rhombohedral MgLaCuAu (space group No. 160) | vdW-DF-cx | average DOS within approximately ±0.2 eV of the Fermi level: 0.665 states/eV per atom | average Fermi velocity: 4.925 10⁵ m/s
rhombohedral In4P3N (space group No. 160) | hybrid DFT (HSE06) | average DOS within approximately ±0.2 eV of the Fermi level: 0.029 states/eV per atom
tetragonal TiRuCoP2 (space group No. 119) | MS1 | average DOS within approximately ±0.2 eV of the Fermi level: 0.454 states/eV per atom
tetragonal VPd2Au (space group No. 123), +1.5% axial strain in the [100] direction | DFT (r2SCAN) | average DOS within approximately ±0.2 eV of the Fermi level: 0.837 states/eV per atom | average Fermi velocity: 4.232 10⁵ m/s | elastic strain energy: 2.352 meV per atom | tension-positive uniaxial stress: 3.035 GPa